DFT results

Compound	Theory	Remark	Result
GaSb (dopant: Zn, doping density: 10^19.95/cm³, growth: 700 °C at anion share 0.9)	HSE (33% exact exchange) defect energies in mass action	-	log10 of the holes per cm³ 19.95; log10 of the solubility per cm³ 20.64; supersaturation -0.372 eV
ZnSe (dopant: Li, doping density: 10^19.5/cm³, growth: 1000 °C at anion share 1)	HSE (33% exact exchange) defect energies with mass action	-	log10 of the holes per cm³ 18.18; log10 of the solubility per cm³ 20.42; supersaturation -0.175 eV
WS2, doped with 10^20.45 cm⁻³ Nb, grown at 1100 °C with anion share 0.8	VASP (PBEsol with hybrid band edges)	-	log10 of the holes per cm³ 20.45; supersaturation -0.0369 eV
GaSe (dopant: Zn, doping density: 10^17.5/cm³, growth: 900 °C at anion share 1)	VASP (PBEsol with hybrid band edges)	-	log10 of the holes per cm³ 15.40; log10 of the solubility per cm³ 18.09; supersaturation -0.244 eV
solid solution of 40 mol% AlSb in GaSb, Ge-doped at a level of 10^19.33 cm⁻³, grown under hydrogen (10^−3 bar, 700 °C, anion share 0) and thermally annealed at 350 °C	HSE (33% exact exchange) defect energies in mass action	-	log10 of the holes per cm³ 19.33; log10 of the compensating charge per cm³ 15.69; supersaturation -0.339 eV
GaAs, doped with 10^16.7 cm⁻³ Zn, grown at 1000 °C with anion share 0.4	HSE (33% exact exchange) defect energies in mass action	-	log10 of the holes per cm³ 16.69; log10 of the compensating charge per cm³ 12.14; log10 of the solubility per cm³ 20.19; supersaturation -1.62 eV
SnSe (dopant: Ag, doping density: 10^17/cm³, growth: 300 °C at anion share 1)	VASP (PBEsol with hybrid band edges)	-	log10 of the holes per cm³ 18.00; acceptor level 0.00916 eV; log10 of the compensating charge per cm³ 12.72; supersaturation -0.170 eV
GaP, doped with 10^16.9 cm⁻³ Zn, grown at 1000 °C with anion share 0.6	VASP (PBEsol)	-	log10 of the holes per cm³ 16.88; log10 of the compensating charge per cm³ 14.11; log10 of the solubility per cm³ 20.48; supersaturation -1.42 eV
4H-SiC crystal grown in hydrogen (10^−1 bar, 1950 °C, anion share 0.9) with Al incorporated at 10^18.8 cm⁻³	HSE06 defect energies in mass action	hydrogen from H2 or its compound with the anion, whichever gives it the lower chemical potential	log10 of the holes per cm³ 17.65; log10 of the compensating charge per cm³ 14.09; supersaturation -0.976 eV
germanium containing 10^19.75 gallium atoms per cm³ and grown at 900 °C	HSE (25% exact exchange in Si, 33% in Ge) defect energies in mass action	-	log10 of the holes per cm³ 19.75; log10 of the solubility per cm³ 20.72; supersaturation -0.644 eV
4H-SiC, doped with 10^17 cm⁻³ Al, grown at 2000 °C with anion share 0.5 and 10^−1 bar of hydrogen, annealed at 1200 °C	VASP (PBEsol)	hydrogen from H2 or its compound with the anion, whichever gives it the lower chemical potential	log10 of the holes per cm³ 16.73; log10 of the compensating charge per cm³ 14.73; log10 of the solubility per cm³ 20.45; supersaturation -2.01 eV
BAs, doped with 10^20 cm⁻³ Si, grown at 880 °C with anion share 0.2	VASP (PBEsol with hybrid band edges)	-	log10 of the holes per cm³ 19.74; acceptor level 0.0461 eV; supersaturation 0.438 eV
ZnTe, doped with 10^17.4 cm⁻³ As, grown at 1000 °C with anion share 0.2	VASP (PBEsol with hybrid band edges)	-	log10 of the holes per cm³ 17.39; log10 of the compensating charge per cm³ 15.15; supersaturation -1.07 eV
SnS grown in a hydrogen ambient (10^−4 bar, 500 °C, anion share 1) with Ag at a doping level of 10^19.7 cm⁻³ and given a post-growth anneal at 350 °C	our DFT code (r2SCAN)	hydrogen from H2 or its compound with the anion, whichever gives it the lower chemical potential	log10 of the holes per cm³ 20.10; log10 of the compensating charge per cm³ 15.06; log10 of the solubility per cm³ 19.68; supersaturation 0.00429 eV
germanium containing 10^19.95 aluminum atoms per cm³ and grown at 700 °C	VASP (PBEsol)	-	log10 of the holes per cm³ 19.95; acceptor level 0.00692 eV; supersaturation -0.430 eV
BAs with 20% BP, doped with 10^19.7 cm⁻³ Be, grown at 900 °C with anion share 0.2	HSE (25% exact exchange, 33% in cubic BN) defect energies in mass action	-	log10 of the holes per cm³ 19.70; log10 of the solubility per cm³ 18.95; supersaturation 0.360 eV
SnSe (dopant: Na, doping density: 10^19/cm³, growth: 500 °C at anion share 1)	VASP (PBEsol with hybrid band edges)	-	log10 of the holes per cm³ 19.23; log10 of the compensating charge per cm³ 14.15; log10 of the solubility per cm³ 20.05; supersaturation -0.318 eV
silicon containing 10^20.3 boron atoms per cm³ and grown at 1200 °C	VASP (PBEsol with hybrid band edges)	-	log10 of the holes per cm³ 20.30; acceptor level 0.0274 eV; supersaturation 0.210 eV
SiGe grown at 800 °C with 35% Ge and B doping of 10^20 cm⁻³	VASP (PBEsol with hybrid band edges)	-	log10 of the holes per cm³ 20.00; log10 of the solubility per cm³ 19.07; supersaturation 0.407 eV
solid solution of 40 mol% GaAs in AlAs, Be-doped at a level of 10^19.45 cm⁻³, grown under hydrogen (10^−1 bar, 900 °C, anion share 0.66) and thermally annealed at 450 °C	our DFT code (r2SCAN)	-	log10 of the holes per cm³ 19.45; supersaturation -0.451 eV
CuInSe2 containing 10^20.7 Zn atoms/cm³, grown at 550 °C, anion richness 1 (0 = anion-poor, 1 = anion-rich) and copper share 1	VASP (PBEsol)	-	log10 of the holes per cm³ 20.84; acceptor level 0.0386 eV; supersaturation -0.139 eV
GaP with 20% AlP, doped with 10^17.85 cm⁻³ Be, grown at 850 °C with anion share 0.45 and 10^−1 bar of hydrogen, annealed at 550 °C	VASP (PBEsol)	-	log10 of the holes per cm³ 17.77; acceptor level 0.0476 eV; supersaturation -0.944 eV
ZnTe with dopant densities of 10^20.3 cm⁻³ for Li and 10^20.3 cm⁻³ for S after growth at 1000 °C with anion share 1	HSE (33% exact exchange) defect energies in mass action	-	log10 of the holes per cm³ 19.74; log10 of the compensating charge per cm³ 19.44; log10 of the solubility per cm³ 20.50; supersaturation -0.0358 eV
SnS grown at 400 °C with anion share 1, incorporating 50% SnSe and 10^16.4 sodium atoms per cm³	VASP (PBEsol with hybrid band edges)	-	log10 of the holes per cm³ 18.70; log10 of the solubility per cm³ 19.90; supersaturation -0.644 eV